Q: What does r2SCAN on r2SCAN+rVV10 geometries give for a C atom (in C4H10Ga; bonded to 2 H, C and Ga; one of 2 alike) of the adsorbed product of the step GaEt3 → GaEt2* + Et* on clean m-HfO2(-111) (coverage 0.76 per nm²) (remark: the product may have lower forms)?
A: The Bader atomic charge q(C) in the electronic ground state is -0.35 e, the final-state Bader charge of C, including the core-hole charge is -1.16 e and the ΔN_Bader of the adsorbate (core-hole state minus ground state, overestimates charge transfer) is 0.16.

Task: estimate the r²SCAN result for a vacancy on a Si site near the interface of pseudomorphic Ge on (001) Si (2.1 Å into the Si from interface 1, at a site bonded to 4 Si, Fermi level at the VBM of Ge, against Si) (remark: one site in one model; the defect moves or rebonds away from this site; not checked against measurements).
Answer: formation energy, charge state -1 2.84 eV

Q: What does r2SCAN+rVV10 give for HfCp(NMe2)3 adsorbed on bare wurtzite ZnO(10-10) (coverage 0.54 per nm², intact) (remark: partly dissociated, with a bond stretched by over 18%)?
A: The deformation energy of the substrate is 1.22 eV, the distortion energy of the adsorbate, E_dist,ads is 3.32 eV, the adsorbate-slab interaction energy, excluding deformation energies is -7.56 eV and the non-local van der Waals contribution to the adsorption energy is -0.98 eV.

Q: What does DD-PBE0 give for a-In-Si-O (In:Si = 14:1) containing an H_i defect (18 sampled sites that can trap electrons, Fermi level at the conduction band minimum) (remark: a learned potential made the glass; not checked against measurements)?
A: The sites stable in the +1 charge state, as a share of all sites is 100 %.

Q: What does HSE06-D3(BJ)//r2SCAN+rVV10 with a CCSD(T) cluster correction give for the reaction O-H* + BEt3 → O-BEt2* + C2H6 (first ligand exchange) on α-cristobalite SiO2(101) at a hydroxyl coverage of 4.9 nm⁻² (one OH per silanol Si) (1.63 nm² cell) (remark: r2SCAN+rVV10 missed its lab check on barriers)?
A: The ΔE‡ relative to the adsorbed reactants is 1.11 eV, the transition-state energy relative to the separated reactants is 0.53 eV, the ΔE‡_rev (adsorbed products → TS) is 2.50 eV and the effective activation barrier E_eff (maximum height of any state above any preceding state, desorption included) is 1.11 eV.

Task: estimate the TASK on r2SCAN geometries result for antimony-doped ZnTe (F-43m) with a dopant concentration of 2.8×10²⁰ atoms/cm³ (1.56% of the tellurium replaced) (periodic array of neutral dopants, at the undoped r2SCAN+rVV10 lattice, no spin-orbit coupling) (remark: not checked against measurements; its carriers are neither clearly free nor bound).
Answer: E_c(L) − E_CBM in the undoped host 0.262 eV and shift of the L-point conduction band valley relative to E_C after doping -0.006 eV

Task: estimate the r2SCAN on HSE06 geometries result for Cr on Ti's site in tetragonal SrTiO3 [I4/mcm] (charge -1, spin 3/2, about C1 symmetry, nucleus: Ti with 6 O at 1.86 to 2.05 Å, 3.84 Å from the atom with the most spin, mean of 3 alike) (remark: some of the distortion may be the host's own; its structure isn't quite that of the measured centre).
Answer: Voronoi spin population of the atom 0.020 electrons

Task: estimate the HSE06 result for interstitial As in Pb2ZrTiO6 [R3m] (with the pure elements as reservoirs) (remark: a lower state may be missing; not checked against measurements).
Answer: E_form at the VBM (q = +2) -0.27 eV

Task: estimate the rev-vdW-DF2 result for the reaction RuCl2(CO)3* → RuCl(CO)3* + Cl* on Al-terminated RuAl(100) precovered with 3.7 Cl per nm² (1.07 nm² cell) (remark: this method missed its lab check on clean surfaces' barriers; the barrier may be too high, as the path starts above the reactants' lowest state; the search may have missed a lower arrangement of the layer).
Answer: reaction barrier measured from the adsorbed reactant 0.86 eV and transition-state energy relative to the gas-phase reactant -3.25 eV

Q: What does r²SCAN give for an In atom (with a share of the trapped electrons; neighbours O at 2.06, 2.20, 2.25 and 2.38 Å; nearest metal In at 2.92 Å; 1.62 Å from the defect) at an O vacancy with one H 4.1 Å away (charge -1; as H on metal; the missing O was bonded to 3 In and 1 Ga; the metals nearest to the vacant site are In at 1.6 Å, In at 1.7 Å, In at 2.5 Å, In at 3.3 Å and In at 3.4 Å) in amorphous In-Ga-Zn oxide (In:Ga:Zn = 4:1:1) (remark: not checked against measurements; a learned potential made the glass; it may ionize in a larger cell; metals trap two of the electrons, and in HSE06 such forms are almost never as stable as charge +1; without the cell's charged background, about 0.2 eV higher per unit of positive charge; with the core hole its sign may differ)?
A: The In 1s BE shift (initial state only) vs. mean In BE of the defect-free film is -0.12 eV and the defect-induced initial-state shift in the In 1s binding energy of the same atom is -0.12 eV.

Q: What does r²SCAN give for platinum on the boron site in zinc-blende BN (remark: the spin is unsure)?
A: The on-site magnetic moment of Pt in the +2 charge state, integrated over the PAW sphere is 0.42 μB, the on-site magnetic moment of Pt in the 0 charge state, integrated over the PAW sphere is 1.33 μB, the on-site magnetic moment of Pt in the -1 charge state, integrated over the PAW sphere is 0.92 μB and the on-site magnetic moment of Pt in the -2 charge state, integrated over the PAW sphere is 0.47 μB.

Task: estimate the r2SCAN on r2SCAN+rVV10 geometries result for the adsorbed product of the step OH* + EtOH → OEt* + H2O on surface-hydroxylated bixbyite-structured In2O3(111) bearing 3.4 bridge-bonded OH per nm² (coverage 0.56 per nm²) (remark: the product may have lower forms).
Answer: adsorbate-induced VL shift vs. the surface before adsorption 0.05 eV